First-principles data

When a Zn atom (bonded to 4 O; 2.59 Å from the defect) at interstitial H (charge +1; as a hydroxyl; nearest metals Ga at 2.4 Å, Zn at 2.6 Å, Ga at 3.2 Å, In at 3.2 Å and Ga at 3.4 Å) in low-density amorphous InGaZnO<sub>4</sub> (4.75 g/cm³) is calculated with LAK on r2SCAN geometries (remark: such values missed their lab check; a learned potential made the glass; includes a lasting rearrangement of the glass), the quadrupole coupling C_Q of ⁶⁷Zn is 16.1 MHz.